Computed values

When tetragonal Mn4Ni5 (I4/mmm, tetragonal) is calculated with HSE (remark: not the ground state), the DOS near E_F (about ±0.2 eV) is 0.301 states/eV per atom, the DOS spin polarization near E_F is -37.37 % and the maximum local spin moment is 4.037 μB.